Ru(CO)4 adsorbed on Ru(0001) precovered with 9.8 H per nm², 1.02 nm² cell
functional: rev-vdW-DF2
remark: it may split as it lands
shortest ruthenium-ruthenium bond from adsorbate to surface: 2.61 Å
minimum adsorbate–surface C–Ru distance: 2.06 Å
minimum adsorbate–surface O–Ru distance: 2.39 Å
maximum Ru–C bond distance in the adsorbate: 2.10 Å
maximum C–O bond distance in the adsorbate: 1.21 Å